Computed values

Rb₃KIn₄Bi₄H₄ (R3m, rhombohedral), on the lattice of Rb3KIn4Sb4H4 | HSE06 hybrid DFT | computed VBM–CBM gap 0.62 eV
Zr₆MoWN₁₂ (Cm, monoclinic), +1.5% uniaxial strain along [010], other dimensions held | HSE06 hybrid DFT | computed VBM–CBM gap 2.50 eV
Pt3Rh3Al2 (Pmmm) | DFT-LDA | computed VBM–CBM gap 0.00 eV
double perovskite Ba2CdWO6 (Fm-3m) | RS-DDH | computed VBM–CBM gap 4.90 eV
MgNi₄Ga₃ (R3̄m, rhombohedral) | vdW-DF-cx | computed VBM–CBM gap 0.00 eV
Zr2CoNiSb2 (P-4m2) | HSE06 hybrid DFT | computed VBM–CBM gap 0.00 eV
Ru3Al4 (R-3m) | MS2 | computed VBM–CBM gap 0.00 eV
VHf₂SSe₅ (Cm, monoclinic), on the lattice of VPt2SSe5 | HSE06+D3(BJ) | computed VBM–CBM gap 0.00 eV